DFT results

TiSeBr in No. 11 by r2SCAN+rVV10 -> net magnetic moment 0.0 μB/atom
KAu2Cd3 in C2/m by LDA -> net magnetic moment 0.0 μB/atom